Simulation summary

Formula; Symmetry; System; Theory; Remark; Result
Ti2GeO6(001); P4_2/mnm; film thickness 8.8 Å; r2SCAN+D3(BJ)-ATM; -; computed E_gap 2.00 eV
CuAsF5; C2/c; Cl-for-F substitution (Cl_F) (next to 1 As), 1/20 substitution; r2SCANh; not the ground state; "computed energy separation between the highest filled and lowest empty states 3.069 eV; total magnetization of the cell 4 μB; maximum spin magnetic moment on a single atom 0.826 μB"
Sn3SiAs4S4; P1; -; rev-vdW-DF2; -; hole conductivity effective mass (directional harmonic mean) 0.755 m_0
Ga2AlNP2; I-4m2; Si substituting for Al, 1 in 5; hybrid DFT (HSE06); -; "computed maximum bandgap in the neighbourhood of the Fermi energy 1.249 eV; computed energy separation between the highest filled and lowest empty states 0.000 eV"